DFT results

the reactant complex of the gas-phase reaction MoO2Br2 + Si(NH2)4 → MoO2(NH2)Br + SiBr(NH2)3, singlet; second reactant: a molecular model of an amino group; surface modeled: silicon nitride by ωB97X-D3(BJ) → Si-Br internuclear distance for the bond formed in going from reactants to products 3.50 Å, silicon-bromine bond order from Mayer analysis for the bond that the reaction forms 0.04